* Si(110) covered with hydrogen except at the reacting site, band of the bend of SiH bonded to two Cl and Ge (the higher in wavenumber of 2 such; one mode per cell) at the reacting site after the step SiH2Cl2(g) → SiHCl2* + H* (at two bonded surface atoms (bare Ge and bare Ge)), 1.3 nm² per periodic cell: r2SCAN+rVV10 (remark: not checked against measurements; this method's intensities are noisy on Si and Ge, and weak ones by twofold or more; the product may have lower forms) infrared intensity (per cell, field normal to the surface) 0.0 km/mol